Calculated properties

At the DFT-HSE06 level, CdInPS (No. 160) shows a calculated E_g (direct) of 1.58 eV.